According to EV93, Y2S2Se in Immm (+2.25% shear strain between [010] and [100]) has a theoretical lowest direct band-gap energy E_dir of 2.495 eV.

At the PBEsol level, Cd7HgSe8 in P3m1 (on the lattice of Cd7HgS8) shows a theoretical lowest direct band-gap energy E_dir of 0.400 eV.